First-principles data

Crystal, Symmetry, Functional, Elastic Debye temperature [K]
rhombohedral Ba2AgP, R-3m, HSE06, 160.7
orthorhombic ZrPtGa2, Cmcm, HSE06, 341.2
monoclinic MgSnN2, Cm, PBEsol, 466.9
Ta2Nb, I4/mmm, PBEsol, 269.3
monoclinic InGa2SbAs2, Cm, PBEsol, 270.1
orthorhombic WHfO4, Imm2, PBEsol, 189.4
chalcopyrite ZnGeN2, -, PBEsol, 591.1
trigonal CaAl2C2, P-3m1, optPBE-vdW, 836.5